Computed values

With HSEsol, we obtain for Mg2CdZnS4 (magnesium cadmium zinc sulfide) (Pm, no. 6) a magnetization M of 0.00 μ_B/atom.